Simulation summary

1. BaPb7Si4O16 [Pm]: HSE06 (remark: doubtful: it includes the strain energy of another functional's geometry) E$_{mix}$ (ref. Ba$_{2}$SiO$_{4}$ and Pb$_{2}$SiO$_{4}$, both Pnma) -5.429 meV per atom
2. monoclinic Ba7 O16 Pb1 Si4 [Pm]: r2SCAN E$_{mix}$ (ref. Ba$_{2}$SiO$_{4}$ and Pb$_{2}$SiO$_{4}$, both Pnma) 3.669 meV per atom